First-principles data

Experimentally, As2Se3 (phase not stated) has an electron mass of 0.36 m_e. With r2SCAN+rVV10, we obtain for α-As2Se3 an electron mass (along b) of 0.54 m_e, an electron mass (at 4° from the normal to the ab plane) of 0.90 m_e and an electron mass (at 4° from a) of 1.7 m_e.
With r2SCAN with spin–orbit coupling, we obtain for the palladium silicide PdSi64 (space group R-3m) a valence spin splitting of 0.00 meV, a valence spin splitting coefficient α of 0.00 eV Å, a conduction spin splitting of 0.00 meV and a conduction spin splitting coefficient α of 0.00 eV Å.
Calculations on RbSrCuF6 (space group Imma) with DFT-r2SCAN yield an energy above hull of 21 meV/atom, a cohesive energy of 4.16 eV/atom and a density of 4.00 g/cm³.
Calculations on CeCuSn (space group P63/mmc) with DFT-r2SCAN yield an energy of formation of -0.6 eV/atom.
With r2SCAN+rVV10 shifted to the HSE06 gap, we obtain for the terbium silver telluride TbAgTe2 (space group P-42_1m) a refractive index at 589 nm (across c) of 3.80 and a refractive index at 589 nm (along c) of 3.71.
Calculations on the iron gallium silicide Fe5Ga3Si2 (space group Cmcm) with DFT-r2SCAN yield a states at the Fermi level per eV per atom of its element (Fe 3d) of 0.59, a states at the Fermi level per eV per atom of its element (Ga 4s) of 0.029, a states at the Fermi level per eV per atom of its element (Ga 4p) of 0.17 and a states at the Fermi level per eV per atom of its element (Si 3p) of 0.19.
With DFT-r2SCAN, we obtain for the lanthanum tin silicide La12SnSi5 (space group Immm) a plasma frequency of 1.06 eV, a rms Fermi velocity of 1.39 ×10⁵ m/s, a resistivity times mean free path of 66.9 ×10⁻¹⁶ Ω m², a lowest plasma frequency of 1.00 eV, a highest plasma frequency of 1.14 eV and a resistivity times mean free path along best axis of 59.8 ×10⁻¹⁶ Ω m².
Calculations on the strontium germanide SrGe2 (space group P-3m1) with DFT-r2SCAN yield a mean Bader charge (Sr) of 1.36 e and a mean Bader charge (Ge) of -0.68 e.
Calculations on the barium rhodium bismuth nitride Ba2RhBiN (space group P4/mmm) with r2SCAN+rVV10 yield a wavelength (dip in reflectance) of 470 nm and a reflectance (dip in reflectance) of 36 %.
With r2SCAN+U, we obtain for the zinc cobalt tungsten oxide Zn2CoWO6 (space group R3) an electrons per atom (filled shells, O 2p) of 5.1 and a band centre from the valence band top (filled shells, O 2p) of -3.36 eV.
With r2SCAN shifted to the HSE06 gap, we obtain for Zn2Ag2TeO6 (space group C2/m) a refractive index at long wavelengths of 1.98, an electronic permittivity of 3.91, a refractive index at 589 nm of 2.03, a birefringence at long wavelengths of 0.022, a birefringence at 589 nm of 0.025 and an onset of direct absorption at 1 per μm of 3.43 eV.
With DFT-r2SCAN, we obtain for intermetallic Ba2PdGa3 (space group Fmmm) a mean Bader basin volume (Ba) of 29.3 Å³, a mean Bader basin volume (Pd) of 29.3 Å³ and a mean Bader basin volume (Ga) of 27.0 Å³.
With r2SCAN+U, we obtain for FeMg2SbO6 (space group P2_1/m) an electrons per atom (filled shells, Fe 3d) of 5.6, a band centre from the valence band top (filled shells, Fe 3d) of -5.58 eV, an electrons per atom (filled shells, Sb 5s) of 0.7, a band centre from the valence band top (filled shells, Sb 5s) of -8.56 eV, an electrons per atom (filled shells, Sb 5p) of 1.1 and a band centre from the valence band top (filled shells, Sb 5p) of -5.26 eV.
Calculations on NaBC4O8 (space group Cmcm) with DFT-r2SCAN yield an energy of formation of -1.5 eV/atom.
Calculations on intermetallic La2Ni15Al2 (space group R-3m) with DFT-r2SCAN yield a nearest neighbours (Ni–Ni) of 2.39 Å, a nearest neighbours (Al–Al) of 2.52 Å and a nearest neighbours (La–Ni) of 3.00 Å.
Calculations on the strontium iridium germanide SrIrGe (space group P4/nmm) with r2SCAN+rVV10 yield a permittivity at 633 nm (ε1) of 4.4 and a permittivity at 633 nm (ε2) of 15.
With r2SCAN+rVV10 shifted to the HSE06 gap, we obtain for CdCl2·2H2O (space group C2/m) a refractive index at 589 nm (along b) of 1.64, a refractive index at 589 nm (at 40° from a) of 1.67 and a refractive index at 589 nm (at 47° from c) of 1.74.
With DFT-r2SCAN, we obtain for the nickel gallium nitride Ni6Ga2N (space group P4/mmm) a reflectance (450 nm) of 44 %, a reflectance (550 nm) of 48 %, a reflectance (633 nm) of 50 % and a reflectance (650 nm) of 52 %.
With r2SCAN+rVV10, we obtain for the cesium copper americium selenide CsCuAm2Se4 (space group Cmcm) a field gradient Vzz (Cs) of 4.07 ×10²¹ V/m², a field gradient's asymmetry (Cs) of 0.80, a quadrupole coupling size (Cs) of 0.337 MHz, a highest NQR line (Cs) of 0.067 MHz, a field gradient Vzz (Cu) of -1.81 ×10²¹ V/m² and a field gradient's asymmetry (Cu) of 0.75.
With DFT-r2SCAN, we obtain for Cu2Sr2SbP (space group P-6m2) an absorption of a small sphere in water (400 to 700 nm) of 11 μm²/μm³ and an absorption of a small sphere in water (700 to 1350 nm) of 0.44 μm²/μm³.
Calculations on the copper aluminum silicide Cu12Al3Si (space group P4/mmm) with DFT-r2SCAN yield a states at the Fermi level per eV per atom of its element (Cu 3d) of 0.096, a states at the Fermi level per eV per atom of its element (Al 3p) of 0.46 and a states at the Fermi level per eV per atom of its element (Si 3p) of 0.48.
Calculations on the yttrium gold oxide YAuO2 (space group R-3m) with DFT-r2SCAN yield an electrons per atom (filled shells, Y 4d) of 1.2, a band centre from the valence band top (filled shells, Y 4d) of -3.53 eV, an electrons per atom (filled shells, Au 5d) of 9.5, a band centre from the valence band top (filled shells, Au 5d) of -2.20 eV, an electrons per atom (filled shells, O 2p) of 5.0 and a band centre from the valence band top (filled shells, O 2p) of -3.27 eV.
Calculations on L12 InZr3 with DFT-r2SCAN yield an absorption of a small sphere in water (400 to 700 nm) of 15 μm²/μm³ and an absorption of a small sphere in water (700 to 1350 nm) of 4.5 μm²/μm³.
Calculations on intermetallic Ba4HgIn (space group P4/mmm) with DFT-r2SCAN yield a permittivity at 633 nm (ε1) of -5.8 and a permittivity at 633 nm (ε2) of 9.9.
Calculations on HgS2O7 (space group P2_1/c) with DFT-r2SCAN yield an elastic constant (C11) of 35.5 GPa, an elastic constant (C12) of 17.5 GPa, an elastic constant (C13) of 14.5 GPa, an elastic constant (C22) of 40.3 GPa, an elastic constant (C23) of 13.5 GPa and an elastic constant (C33) of 33.1 GPa.
With DFT-r2SCAN, we obtain for the barium plutonium nitride Ba4PuN5 (space group I4) a field gradient Vzz (Ba) of 16.4 ×10²¹ V/m², a field gradient's asymmetry (Ba) of 0.96, a quadrupole coupling size (Ba) of 93.4 MHz and a highest NQR line (Ba) of 53.4 MHz.
Calculations on the calcium rhodium iridium boride Ca2Rh3Ir2B4 (space group Fmmm) with DFT-r2SCAN yield a nearest neighbours (Rh–B) of 2.11 Å, a nearest neighbours (Ir–B) of 2.17 Å and a nearest neighbours (Ca–B) of 3.03 Å.
With DFT-r2SCAN, we obtain for Sc4Pt2CuAu (space group R-3m) an interband ε2 (3 eV) of 4.2 and an interband ε2 (5 eV) of 12.
Calculations on the calcium rhodium antimonide Ca4Rh7Sb6 (space group Im-3m) with DFT-r2SCAN yield a volume of 20 Å³/atom.
Calculations on La2AuGa7 (space group P4mm) with DFT-r2SCAN yield a plasma frequency of 3.18 eV, a rms Fermi velocity of 5.39 ×10⁵ m/s, a resistivity times mean free path of 29.6 ×10⁻¹⁶ Ω m², a lowest plasma frequency of 2.58 eV, a highest plasma frequency of 3.44 eV and a resistivity times mean free path along best axis of 25.9 ×10⁻¹⁶ Ω m².
With DFT-HSE06, we obtain for TlHSO4 (space group P2_1/m) a theoretical band gap of 5.9 eV.
Calculations on intermetallic SrAl (space group Pmmn) with DFT-r2SCAN yield a nearest neighbours (Al–Al) of 2.73 Å and a nearest neighbours (Sr–Al) of 3.38 Å.